DFT results

| crystal | symmetry | case | method | remark | result |
|---|---|---|---|---|---|
| tetragonal AgAu₃ (100) surface | No. 139 | 6.1 Å film | hybrid DFT (HSE06) | - | density of states within about 0.2 eV of the Fermi level 0.218 states/eV per atom |
| monoclinic ordered Sc₀.₅In₀.₃₇₅Al₀.₁₂₅N | No. 6 | - | DFT (r2SCAN) | - | lattice constant a 5.524 Å; lattice constant b 3.195 Å; lattice constant c 10.56 Å |
| trigonal CaI₆KSb (112̄0) surface | No. 149 | 11.8 Å film | DFT (PBEsol) | - | surface energy 0.18 J/m2 |
| monoclinic Ir₃Ni₄PtSi₈ | No. 6 | neutral Ni self-interstitial, 32-atom cell, from the pure elements | OFR2 | doubtful: it includes the strain energy of another functional's geometry | formation energy 0.26 eV |